{"compound": "Ir(111) slab with a p(2×2) array of O adatoms in threefold fcc positions (¼ monolayer)", "system": "surface Ir atom (bonded to 9 Ir, and to N of the adsorbate; 1.2 Å below the adsorbate-free surface's top heavy atom) beside intact adsorbed NH, adsorption density 0.98 nm⁻²", "method": "r2SCAN ΔSCF on r2SCAN+rVV10 geometries", "Ir 4f7/2 binding energy (referenced to the Fermi level, calibrated to one measured line) [eV]": 60.49, "iridium 4f7/2 core-electron binding energy shift (ΔCEBE) from the same level in the substrate [eV]": -0.32, "ΔBE_initial(Ir 4f7/2) vs. substrate peak [eV]": -0.40, "final-state contribution to the Ir 4f7/2 core-level shift relative to the substrate peak [eV]": 0.08}